DFT results

Q: What does r²SCAN give for P replacing Al at the coincidence heterointerface of Al₃Sc(111) and the Ta-terminated (0001) face of WC-prototype TaN (substituting for Al 1.1 Å from the interface plane, one solute atom per 0.87 nm², matched at 1:4 surface cells, rotated by 0°, TaN strained by -1.6% and -1.6%) (remark: not checked against measurements; an idealized interface, with no sites tried inside the TaN)?
A: The solute binding energy relative to a substitutional site in bulk Al₃Sc, negative if bound is -0.44 eV.